Simulation summary

Q: What does r²SCAN+rVV10 give for the etch step (*Si)2(*SiF)Si• + NF3(g) → (*Si)2(*SiF)SiF + NF2(g) (the dangling bond taking F from NF3) on Si(100)-(2×1), with one F on each dimer atom (1.18 nm² cell)?
A: The length of the new silicon–fluorine bond in the reaction product is 1.60 Å.